Calculations on Hf3TiN2 (Amm2) (+1.2% uniaxial strain along [001]) with GGA-PBEsol yield a lattice parameter a of 3.169 angstrom, a unit cell dimension b of 7.478 angstrom, a c-axis length of 7.307 angstrom, a crystal density of 11.73 g/cm3, an average nearest-neighbor distance ⟨d_NN⟩ of 2.160 angstrom and a shortest bond length from N to its first coordination sphere of 2.100 angstrom.
Calculations on RuNi2Si6 (P-3m1) with PET-OMat-S (machine-learned potential) yield a K_0 of 152 GPa.
With rigid-ion Morse (force field), we obtain for NiO (R3̄m) (+3% [112̄0] uniaxial strain, lateral dimensions fixed) a strain energy per atom of 8.317 meV/atom and a uniaxial tensile stress (negative in compression) of 9.327 GPa.
Calculations on Fe₃Co₂Ni (Cmmm) (ε_biax = -2% in the (001) plane) with EAM (force field) (remark: doubtful: it relaxed to a cell whose proportions differ from the given one's by over 8%) yield a strain energy per atom of 2.695 meV/atom and a mean biaxial stress (tension positive) of -1.818 GPa.